Computed values

formula	symmetry	system	theory	remark	result
aqueous [Zn(OH)3(H2O)]⁻ ion	-	distorted tetrahedral, singlet	ωB97M-V/SMD//B3LYP-D4 with no outer waters	-	minimum Zn–OH Wiberg bond order 0.21; maximum zinc–hydroxide bond order (Wiberg) 0.22; Wiberg bond order between Zn and coordinated water 0.08
wurtzite zinc oxide	-	Rh_{Zn}, spin-polarized, total moment 1 μB at charge state +2 and 2 μB at charge state +1	hybrid DFT (HSE06)	such barriers missed their lab check, and real ones can be far lower	ΔEb for electron capture, q = +2 (classical, from potential energy curves along the configuration coordinate) 0.13 eV; Marcus barrier height for electron trapping at the defect with charge +2 0.16 eV; hole capture barrier Eb (classical, CCD, initial charge state q = +1) 0.01 eV; hole capture barrier from Marcus theory (initial charge state +1) 0.01 eV
isolated B⁰–In⁰ atom pair	-	lowest state found, E(AB) − E(A) − E(B)	scalar-relativistic Hartree-Fock	not checked against measurements	potential energy of interaction with the atoms 0.9 Å apart 70.86 eV; potential energy of interaction with the atoms 1 Å apart 46.50 eV; potential energy of interaction with the atoms 1.1 Å apart 31.33 eV; potential energy of interaction with the atoms 1.2 Å apart 21.39 eV; potential energy of interaction with the atoms 1.3 Å apart 14.61 eV; potential energy of interaction with the atoms 1.4 Å apart 9.716 eV
2×1-reconstructed (100) face of germanium with each row consisting of identically oriented OH–Ge–Ge–H dimers	-	band of the rock of CH3 bonded to Si (mixed with the antisymmetric Si-C stretch of CH3 bonded to Si; the 2nd highest in wavenumber of 3 such; 2 modes per cell) at the reacting site after the step O-H* + SiMe3(NMe2) → O-SiMe3* + HNMe2, lateral cell size 1.3 nm²	DFT-PBEsol	not checked against measurements; the product may have lower forms; rough, from few k-points	in-plane IR intensity per cell (x + y) 56 km/mol
β-Si3N4(0001), surface coverage 6.0 NH2 nm⁻² and 6.0 NH nm⁻²	-	reaction N-SiHCl2* + NH3 → N-SiHCl(NH2)* + HCl (co-reactant's ligand exchange; following N-H* + SiHCl3 → N-SiHCl2* + HCl; the grafted Si is bonded to one NH of the surface), 1.50 nm² slab cell	ωB97M-V//r2SCAN+rVV10	not checked against measurements	precursor-state adsorption energy before reaction (negative = bound) -0.37 eV; reaction energy ΔE, separated reactants → separated products 0.45 eV; reaction energy ΔE, separated reactants → separated products, at the most favorable site found 0.39 eV; E(adsorbed products) − E(separated reactants), before desorption 0.14 eV; product desorption energy 0.31 eV
phosphosilicate glass (PSG) with P:Si = 1:8 (Si32P4O74 model)	-	reaction Si-O + H2O → Si-OH + H-O of one molecule with one Si-O bond, one bond chosen as representative, 1.6 Å long, coordination 4 O at the attacked Si and 2 Si at the leaving O, angle at that O 161°	PBE0-D3(BJ) on r2SCAN+rVV10 geometries	the same calculation in r2SCAN+rVV10 missed its lab check on reaction energies; the glass is a bond-switching model	energy of the product minus that of the free molecule plus the empty glass 0.61 eV
bare Ru(0001)	-	N atom (bonded to 2 C and Si, and to Ru of the surface) of intact adsorbed trimethyl(pyrrolidino)silane, coverage 0.99 per nm²	r2SCAN on r2SCAN+rVV10 geometries	-	Bader charge on N in the ground state -1.38 e; Q_Bader of N (final state, incl. core-hole charge) -1.27 e; Bader electrons gained by the adsorbate upon core-hole creation (overestimates the charge transfer) 0.46
freestanding (100)-oriented film of θ-phase Al2O3 (C2/m, 8 cation layers thick)	-	bare slab, Miller indices for a 11.8 × 2.9 × 5.6 Å cell	PBEsol on r2SCAN+rVV10 geometries	not checked against measurements	E_surf (mean of both faces) 0.7 J m⁻²; energy relative to the bulk α (corundum, R-3c) phase 187.7 meV per cation; energy of the crystal that it was cut from relative to the bulk α (corundum, R-3c) phase 94.7 meV per cation; magnitude of the vacuum-level offset between the two faces 0.00 eV
wurtzite gallium nitride	P63mc, no. 186	B_{Ga}–N_{i} complex, charge +1, spin 1, about Cs symmetry, nucleus: Ga with 4 N at 1.96 to 2.03 Å, 3.37 Å from the atom with the most spin	DD-PBE0 on HSE06 geometries	the isotropic part lacks core polarization	A_iso(⁶⁹Ga) -11.3 MHz; dipolar hyperfine coupling T(⁶⁹Ga) (A∥ = A_iso + 2T) 0.97 MHz
amorphous Ga-Zn oxide (Ga:Zn = 1:2)	-	Ga atom (bonded to 5 O at 1.87 to 2.08 Å), defect-free, quenched sample 1	DFT (r2SCAN)	such values missed their lab check; a learned potential made the glass	⁷¹Ga QCC (C_Q) -10.7 MHz; EFG tensor asymmetry 0.34
ethylbenzene-covered Mo(110)	-	1.75 nm² cell, PhEt: ethylbenzene	rev-vdW-DF2	a forced packing, past saturation	Φ at 2.9 adsorbates per nm² 3.25 eV; Bader net charge per adsorbed species (mean) at 2.9/nm² -0.97 e
NO2 adsorption complex on clean Cu(111)	-	adsorbed as the whole molecule, 1.14 per square nanometre	rev-vdW-DF2	-	length of the shortest adsorbate-to-surface O-Cu bond 2.03 Å
HCl attack on a VO(OH)2-OVO(OH)2 cluster representing V2O5 with V–O bond rupture in aqueous medium	-	1 M pre-complexed etchant, +3 explicit H2O, new metal-ligand bond forms first	r2SCAN-D4/SMD//B3LYP-D4	this method missed its lab check; includes the metal's uptake of water; the metal may hold too few waters; forms with a further bridge, which can be much lower, were left out	ΔGRC relative to isolated reactants (T = 25 °C) 11.4 kJ/mol; first transition-state free energy with respect to infinitely separated reactants (vanadium–chlorine bond formation and hydrogen transfer, 25 °C) 47.9 kJ/mol; ΔG of the intermediate vs. separated reactants (bond intact, new ligand other than H2O on the metal, 25 °C) 34.1 kJ/mol; Gibbs energy at 25 °C of the second transition state, where the vanadium–oxygen bond breaks, referenced to infinitely separated reactants 50.9 kJ/mol; G_rel of the product complex (25 °C, reference: infinitely separated reactants) 19.2 kJ/mol
α-cristobalite SiO2(101) with 4.9 single silanols per nm²	-	reaction O-MoCl4* + BH3 → O-MoHCl3* + BH2Cl (ligand swap with a co-reactant; following O-H* + MoCl5 → O-MoCl4* + HCl; the grafted Mo is bonded to one O of the surface), 1.63 nm² cell	r2SCAN+rVV10	-	q_Bader of the reacting Mo atom at the TS 2.09 e; q_Bader of the reacting Cl atom at the TS -0.68 e; q_Bader of the reacting B atom at the TS 1.98 e; q_Bader of the reacting H atom at the TS -0.23 e
the gas-phase reaction [Y(OtBu)3]2 → 2 Y(OtBu)3	-	-	ωB97M(2)//PBE0-D3(BJ)	not checked against measurements	dissociation enthalpy (T = 298 K) 300.4 kJ/mol
a 6-atom Rh cluster on graphene	-	lowest flat-lying form	r2SCAN+rVV10	-	d_min(Rh-Rh) in the cluster 2.52 Å; closest contact with a surface C atom 2.05 Å; Q_Bader of the cluster 0.71 e; sum of the Hirshfeld spin moments of the cluster atoms 0.0 μB; adhesion energy of the cluster to the support, without cluster relaxation energy (positive = attractive) 3.86 eV
CH adsorbed on Co/Si-terminated CoSi2(110)	-	-	rev-vdW-DF2	-	total net Bader charge summed over the adsorbate atoms -1.61 e; ΔΦ upon adsorption (1 adsorbate per 1.21 nm²) -0.20 eV; ω_max of the adsorbate (harmonic) 3021 1/cm
Hf0.5Zr0.5O2:Ti (6.25 cat%) in the monoclinic P21/c phase	-	+1% biaxial strain relative to the polar phase's (001) plane, lowest-energy orientation for this phase, one Hf15Zr15Ti2O64 SQS cell	DFT-PBEsol	not checked against measurements	mean strain-clamped static permittivity, electronic plus ionic 21.4; static ε^S33 in the film frame, long axis along the normal and twofold axis in the plane 17.3; average high-frequency dielectric constant ε∞ 5.29; minimum principal static dielectric constant (clamped, constant strain) 16.9; intermediate principal static κ at fixed strain 23.3; highest principal static relative permittivity at constant strain 24.1
amorphous Ga2O3	-	O atom (bonded to 3 Ga; 3.43 Å from the defect) at interstitial H (charge -1; as a hydroxyl; nearest metals Ga at 2.4 Å, Ga at 2.4 Å, Ga at 2.8 Å, Ga at 3.2 Å and Ga at 3.4 Å)	LAK on r2SCAN geometries	such values missed their lab check; a learned potential made the glass; metals trap two of the electrons, and in HSE06 such forms are almost never as stable as charge +1; includes a lasting rearrangement of the glass	nuclear quadrupole coupling constant C_Q of ¹⁷O 5.30 MHz
BaAg2	P6/mmm	r2SCAN structure	r2SCAN with spin–orbit coupling	-	ballistic conductance per unit area across the (0001) plane 0.226 ×10¹⁵ S/m²; ballistic conductance per unit area across the (10-10) plane 0.347 ×10¹⁵ S/m²; ballistic conductance per unit area across the (11-20) plane 0.349 ×10¹⁵ S/m²; ballistic conductance per unit area across the (10-11) plane 0.325 ×10¹⁵ S/m²
tetragonal P42/nmc HfO2 with Al substituting 6.25% of the cation sites and F substituting 3.12% of the anion sites	-	fully relaxed, single Hf30Al2O62F2 SQS	DFT-PBEsol	not checked against measurements	calculated band gap Eg (counting any defect levels) 4.4 eV
P42/nmc-phase HfO2 whose cation sites are 6.25% Al and whose O sites are 1.56% vacant, the vacancies compensating the dopant	-	-3% biaxial strain relative to the polar phase's (111) plane, lowest-energy orientation for this phase, one Hf30Al2O63 SQS cell	HSE06 on r2SCAN+rVV10 geometries	the same calculation in r2SCAN+rVV10 missed its lab check; the tetragonal cell is distorted, and is tetragonal only on average	energy relative to the antipolar Pbca film -65.3 meV per formula unit
hydroxylated monoclinic HfO2(-111), with 2.3 terminal OH and 2.3 bridging OH per nm²	-	O atom (bonded to C and Hf; accepting an H bond from O) of intact adsorbed Hf(OMe)4, coverage 0.76 per nm²	HSE06 ΔSCF on r2SCAN+rVV10 geometries	not checked against measurements; a bond of the surface opens	ΔBE(O 1s) vs. O bonded to C and Hf in Hf(OMe)4(g) -0.89 eV
amorphous indium-zinc oxide (1:3 In:Zn)	-	Zn atom (bonded to 4 O; 3.46 Å from the defect) (the lower in coupling of 2 such) at an O vacancy holding one H (charge +1; as H on metal; the missing O was bonded to 2 In and 1 Zn; nearest metals Zn at 1.8 Å, In at 2.1 Å, Zn at 2.7 Å, In at 2.7 Å and Zn at 2.9 Å)	LAK on r2SCAN geometries	such values missed their lab check; a learned potential made the glass; includes a lasting rearrangement of the glass	⁶⁷Zn quadrupole coupling constant (C_Q) -14.1 MHz